{"formula": "non-crystalline SiO2 with 4.1 surface OH groups per square nanometer", "case": "reaction O-H* + HfCp2Cl2 → O-Hf(C5H5)Cl2* + CpH (HfCp2Cl2 = dichlorobis(cyclopentadienyl)hafnium) at a full inhibitor layer of (dimethylamino)trimethylsilane (bound by SiMe3(NMe2) + H* → SiC3H9* + C2H7N; 2.8 per nm²), A = 1.45 nm² per cell", "xc": "optB88-vdW//r2SCAN+rVV10", "remark": "not checked against measurements; a higher saddle may lie on the way; a spectator ligand has slipped on or left its metal; one patch of a glass that a learned potential made; the slab has a lower form", "ΔE‡ relative to the separated reactants [eV]": 3.01, "ΔE‡ (from the adsorbed state) [eV]": 3.85, "ΔE_TS = E_TS(with inhibitor) − E_TS(without inhibitor), best site on each surface [eV]": 3.10}